vacancy-ordered double perovskite Rb₂SeBr₆ [Fm-3m, cubic] | PBEsol+D3 | calculated minimum direct energy gap 2.029 eV
rhombohedral MgCd₆S₇ [R3m, rhombohedral] | GGA-PBEsol | hole conductivity effective mass (directional harmonic mean) 0.391 m₀